Within HSE06, SiS2 in C2221 is found to have a computed VBM–CBM gap of 3.77 eV. cubic FeGa in Pm3̄m was studied in WC, where its magnetic moment equals 0.34 μ_B/atom.